Computed values

crystal & symmetry & case & theory & remark & result \\
\hline
TaPt & Cmcm, #63 & (110) slab, 5.4 Å thick & r2SCAN & - & mean distance to the nearest neighbour 2.622 Å; distance between the film's outermost nuclei 4.174 Å; shortest distance between two atoms 2.576 Å \\
Lu2GeSiO7 & Cm, #8 & - & HSE06 & - & lattice constant a 6.824 Å; lattice constant b 8.964 Å; lattice constant c 4.845 Å \\
HfZr2TaS8 & C2/m, #12 & bismuth substitutional on sulfur (Bi_S) (site 3 of 4), 1/16 substitution & rVV10 & - & substitution energy 3.17 eV \\
Hf5S7Se3 & Cm & - & HSE06+D3(BJ) & - & calculated band gap 1.57 eV \\
Nb2Sn2Te5SSe2 & Cm, #8 & - & LDA & - & density of states within about 0.4 eV of the Fermi level 0.428 states/eV per atom \\
Zr10Ga3Bi3 & P-62m, #189 & neutral gallium-site vacancy (V_Ga), supercell size: 32 atoms, reference: pure elements & r2SCAN+SOC & doubtful: it includes the strain energy of another functional's geometry & formation energy 3.83 eV \\
K5LiSb2 & R-3m, #166 & - & r2SCAN+D3(BJ)-ATM+SOC & - & hole mass (harmonic mean over directions) 1.133 m_e \\
Pd9CuZn2 & P4/mmm, #123 & - & r2SCAN & - & lattice constant a 3.871 Å; lattice constant c 11.52 Å \\
SrCaAuAl & Amm2 & - & HSE06 & - & density of states within about 0.2 eV of the Fermi level 0.692 states/eV per atom; mean Fermi velocity 5.239 10⁵ m/s \\
La2PdAgGe2 & P-6m2 & neutral Pd vacancy, 24-atom cell & r2SCAN & - & density of states within about 0.4 eV of the Fermi level 0.548 states/eV per atom \\
chalcopyrite ZnSnAs2 & - & molybdenum substitutional on tin (Mo_Sn), 1/8 substitution & PBEsol+DMFT & - & largest lasting moment of a d shell in the paramagnet 1.798 μB; largest instantaneous moment of a d shell 2.361 μB \\
PdAg5 & Cmmm, #65 & (100) slab, 8.1 Å thick & EAM (force field) & - & surface energy 1.06 J/m2 \\
CaAg2S2 & P-3m1, #164 & (11-20) slab, 10.3 Å thick & r2SCAN & - & ionization potential 4.93 eV \\
LaNi4B & P6/mmm, #191 & carbon substitutional on boron (C_B), 1/6 substitution & BEEF-vdW & - & density of states within about 0.4 eV of the Fermi level 0.584 states/eV per atom \\
Pb3S2Te & C2/c & (010) surface, 19.5 Å film & r2SCAN & - & electron affinity 4.15 eV \\
Nb2WSeS5 & Cm & - & r2SCAN+D3(BJ) & doubtful: the cell and its end members may not have kept one structure & energy of mixing from Nb2WSe6 and Nb2WS6 in the C2/m structure 2.980 meV/atom \\
Fe2CoPd3 & P4/mmm, #123 & - & PBEsol & - & transverse speed of sound in a polycrystal 2.998 km/s; elastic Debye temperature 423.4 K \\
CdZn5S3Se3 & R3, #146 & neutral sulfur-site vacancy (V_S) (site 1 of 3), supercell size: 24 atoms & ωB97X & - & calculated widest gap near the Fermi level 6.813 eV; calculated gap between filled and empty levels 6.813 eV \\
K2MgH4 & I4/mmm & (001) surface, 13.4 Å film & LAK & doubtful: it includes the strain energy of another functional's geometry & surface energy 0.18 J/m2 \\
ScCo2ZnGe2 & P-3m1, #164 & (11-20) slab, 5.9 Å thick & r2SCAN & - & work function 4.49 eV \\
Sc6SnSe5 & C2/m, #12 & neutral selenium-site vacancy (V_Se) (site 1 of 3), supercell size: 36 atoms, reference: pure elements & HSE06 & doubtful: it includes the strain energy of another functional's geometry & formation energy 3.89 eV \\
Ni10SnSiSe4 & Cmmm, #65 & - & SevenNet-l3i5 (machine-learned potential) & doubtful: it includes the strain energy of another functional's geometry & energy of mixing from Ni5SnSe2 and Ni5SiSe2 in the I4/mmm structure 14.42 meV/atom \\
Ca2ScOsO6 & P21/c & (010) surface, 11.2 Å film & HISS & not the ground state; doubtful: it includes the strain energy of another functional's geometry & surface energy 1.66 J/m2 \\
hexagonal HfB2 & - & palladium substitutional on hafnium (Pd_Hf), 1/8 substitution & PBEsol & - & substitution energy 4.83 eV \\
Ni3AgSn2Bi & Cm, #8 & (010) slab, 4.2 Å thick & r2SCAN & - & work function 4.45 eV \\
ScNiCu & I4mm, #107 & (110) slab, 11.3 Å thick & HSE06 & doubtful: it includes the strain energy of another functional's geometry & surface energy 1.28 J/m2 \\
Mg2Zn2S3Te & Cm, #8 & - & r2SCAN-L & - & electron effective mass 0.22 m_e \\
Ti4Si2CdSb5 & C2 & close pair & PET-OMat-S (machine-learned potential) & - & interaction energy of the pair (negative for attraction) 0.127 eV \\
NaZn2GaO4 & I-42m, #121 & - & MACE-MPA-0+D3(BJ) (machine-learned potential) & - & volume 12.6 Å³/atom \\
PtCu2Al & C2/m, #12 & (010) slab, 4.2 Å thick & HSE06 & - & density of states within about 0.2 eV of the Fermi level 0.504 states/eV per atom \\
InGa3P2Sb2 & P-4m2 & - & PET-OMat-S (machine-learned potential) & - & volume 26.7 Å³/atom \\
bixbyite In2O3 & Ia-3 & Be substituting for In (site 2 of 2), 1 in 16 & PBEsol & - & net spin moment of the cell 1 μB; largest spin moment on one atom 0.219 μB \\